DFT (r2SCAN) gives SrHfF6 (Cmme) an energy spacing of the two uppermost valence bands of 0.00 eV.
r2SCAN+rVV10 gives trigonal Cs$_{3}$Rb$_{3}$Bi$_{2}$ (No. 156) an energy spacing of the two uppermost valence bands of 0.04 eV.
r2SCAN+rVV10 predicts that triclinic C$_{13}$H$_{14}$Br$_{2}$ (No. 2) has an energy spacing of the two uppermost valence bands of 0.01 eV.
r2SCAN+rVV10 predicts that monoclinic Ba$_{6}$Te$_{3}$SeS$_{2}$ (No. 12) has an energy spacing of the two uppermost valence bands of 0.00 eV.
r2SCAN+rVV10 gives triclinic C$_{12}$H$_{8}$O$_{4}$ (No. 2) an energy spacing of the two uppermost valence bands of 0.46 eV.
DFT (r2SCAN) predicts that monoclinic Li$_{2}$ZrS$_{3}$ (No. 12) has an energy spacing of the two uppermost valence bands of 0.00 eV.
r2SCAN+rVV10 predicts that Se (C2/c) has an energy spacing of the two uppermost valence bands of 0.84 eV.
r2SCAN+rVV10 predicts that monoclinic Rb$_{2}$SrCl$_{6}$ (No. 12) has an energy spacing of the two uppermost valence bands of 0.00 eV.
DFT (r2SCAN) predicts that orthorhombic FrH$_{2}$AsO$_{4}$ (No. 43) has an energy spacing of the two uppermost valence bands of 0.00 eV.
DFT (r2SCAN) predicts that CsRb(N3)2 (I422) has an energy spacing of the two uppermost valence bands of 0.05 eV.
r2SCAN+rVV10 gives monoclinic KSbPo$_{2}$ (No. 15) an energy spacing of the two uppermost valence bands of 0.04 eV.
r2SCAN+rVV10 gives orthorhombic ZnRu(NH$_{3}$)$_{4}$(NO)(OH)Cl$_{4}$ (No. 36) an energy spacing of the two uppermost valence bands of 0.00 eV.
DFT (r2SCAN) gives tetragonal LaYO$_{2}$Te (No. 107) an energy spacing of the two uppermost valence bands of 0.94 eV.
r2SCAN+rVV10 predicts that Ag2HgSnSe2S2 (C2) has an energy spacing of the two uppermost valence bands of 0.01 eV.
r2SCAN+rVV10 predicts that Tl3YSc2Te6 (C2/m) has an energy spacing of the two uppermost valence bands of 0.92 eV.
DFT (r2SCAN) gives orthorhombic Rb$_{2}$CdO$_{2}$ (No. 60) an energy spacing of the two uppermost valence bands of 0.00 eV.
DFT (r2SCAN) predicts that cubic LiScC (No. 216) has an energy spacing of the two uppermost valence bands of 0.00 eV.
DFT (r2SCAN) predicts that Y2Te4SO14 (P-1) has an energy spacing of the two uppermost valence bands of 0.00 eV.
r2SCAN+rVV10 gives triclinic C$_{10}$H$_{12}$O$_{3}$N$_{2}$ (No. 1) an energy spacing of the two uppermost valence bands of 0.05 eV.
r2SCAN+rVV10 predicts that orthorhombic PtBr$_{2}$Cl$_{2}$ (No. 65) has an energy spacing of the two uppermost valence bands of 0.02 eV.
DFT (r2SCAN) gives tetragonal Ta$_{9}$NbO$_{25}$ (No. 82) an energy spacing of the two uppermost valence bands of 0.00 eV.
r2SCAN+rVV10 gives tetragonal CsYSe$_{4}$ (No. 125) an energy spacing of the two uppermost valence bands of 0.72 eV.
r2SCAN+rVV10 gives monoclinic boron disulfide (No. 14) an energy spacing of the two uppermost valence bands of 0.04 eV.
r2SCAN+rVV10 gives tetragonal LiCuIn$_{2}$Se$_{4}$ (No. 82) an energy spacing of the two uppermost valence bands of 0.00 eV.